Task: estimate the LDA+SOC result for a two-dimensional crystal of HfSTe [P3m1] (1L).
Answer: density of states within about 0.2 eV of the Fermi energy 0.241 states/eV per atom